Simulation summary

r2SCAN run on H interstitial defect in a low-density amorphous InGaZnO4 network (4.75 g cm⁻³), avg. over sites (remark: a learned potential made the glass; not checked against measurements; the RPA puts such levels lower in energy; some of its traps are shallow in r2SCAN, and may ionise in a larger cell) finished: (+/-) CTL below the CBM = -0.49 eV, position of the +1/-1 charge-state transition below the conduction band bottom, once each charge state has taken any downhill hop = -0.49 eV